Simulation summary

| crystal | system | theory | result |
|---|---|---|---|
| second transition state in the aqueous cleavage of the Si-O bond of SiF3-OB(OH)2 (a cluster model of borosilicate glass) by acid hydrolysis with H3O⁺ | 3 further explicit waters, etchant at 1 mol/L, associative path; at this point: Si-O forms | ωB97M-V/SMD//B3LYP-D4 | WBI(Si–O_leaving) 0.66; IAO net charge q(Si) of the central atom 2.05 e; q_IAO(leaving O) -0.87 e; Wiberg bond order (WBO) of the forming silicon–oxygen bond 0.05 |
| the first intermediate in the aqueous cleavage of the Si-O bond of Si(OH)-O at a corner of the prism Si6O9, on the edge between its two triangles, whose other corners bear H (a cluster model of SiO2) by water | 3 further explicit waters, in pure water, associative path; at this point: adduct | ωB97M-V/SMD//B3LYP-D4 | WBI(Si–O_leaving) 0.65; IAO net charge q(Si) of the central atom 1.88 e; q_IAO(leaving O) -1.01 e |